Computed values

| crystal | space group | system | functional | remark | result |
|---|---|---|---|---|---|
| trigonal FeKO₆Cl | P312, No. 149 | at 5 GPa | MACE-MPA-0 (machine-learned potential) | doubtful: it relaxed to a cell whose proportions differ from the given one's by over 8% | volume 13.4 Å³/atom |
| Ni2CoGaO6 | R3 | +1% biaxial strain in the (0001) plane | r²SCAN | - | volume 9.1 Å³/atom |
| trigonal Nb₃Si₅C₈ | P3m1, No. 156 | - | HSE | doubtful: it includes the strain energy of another functional's geometry | formation energy 0.03 eV/atom |
| tetragonal ordered Zr₀.₅Ti₀.₅SnSe | P4mm, No. 99 | at 2 GPa | N12 | - | calculated band gap 0.00 eV |